| Compound | Method | Remark | Static dielectric constant |
|---|---|---|---|
| glassy La2O3-TiO2-HfO2 (molar ratio 56.2:28.1:15.6) | DFT-r2SCAN | a learned potential made the glass | 22.8 |
| glassy CaO-B2O3-SiO2 (molar ratio 47.1:17.6:35.3) | DFT-r2SCAN | a learned potential made the glass | 7.77 |
| glassy N38Si62 (density 2.305 g/cm³) | DFT-r2SCAN | a learned potential made the glass | 11.4 |
| glassy Al0.5Si0.28Y0.12B0.1O0.66N0.66 | DFT-r2SCAN | a learned potential made the glass | 9.45 |
| glassy SiO2-La2O3-B2O3 (molar ratio 68.4:20.4:11.2) | DFT-r2SCAN | a learned potential made the glass | 9.42 |
| glassy PbO-doped TiO2 (20 mol% PbO) | DFT-r2SCAN | a learned potential made the glass | 30.6 |
| glassy Si0.5La0.35B0.15O1.07N0.46 | DFT-r2SCAN | a learned potential made the glass | 13.4 |
| glassy SiO2-Al2O3-P2O5 (molar ratio 68.4:19.1:12.5) | DFT-r2SCAN | a learned potential made the glass | 4.32 |
| glassy Te33Se32As18Ge17 | DFT-r2SCAN | a learned potential made the glass | 15.3 |
| glassy Si0.65B0.35O0.73N0.73 | DFT-r2SCAN | a learned potential made the glass | 5.35 |
| glassy Si0.63Mg0.37O1.05N0.39 | DFT-r2SCAN | a learned potential made the glass | 8.30 |
| amorphous Al70Si30 oxynitride with 23% N | DFT-r2SCAN | a learned potential made the glass | 8.29 |